Simulation summary

Within DFT (r2SCAN), orthorhombic Ca<sub>4</sub>AgAuN (space group Cmcm, orthorhombic) is found to have a principal EFG component V<sub>zz</sub> at the Au site of 6.67 ×10²¹ V/m², a η<sub>Q</sub>(Au) of 0.13, a magnitude of the Au quadrupole coupling constant of 88.2 MHz and a frequency of the uppermost Au NQR line of 44.2 MHz.

orthorhombic WPd<sub>2</sub>Pt<sub>3</sub> (space group Cmmm, orthorhombic) was studied in DFT (r2SCAN), where its η<sub>Q</sub>(W) equals 0.51.

Within r2SCAN with HSE06 band edges, an interstitial Co atom in orthorhombic HfO<sub>2</sub> (hafnia) (space group Pca2<sub>1</sub>, orthorhombic) (growth conditions giving the lowest defect formation energy) is found to have an energy of defect formation with the Fermi level at the gap centre of 3.21 eV.

Within DFT (r2SCAN), Na3VO4·3H2O (space group R3) is found to have an entropy of lattice vibrations at 50 K of 14 J/(mol K).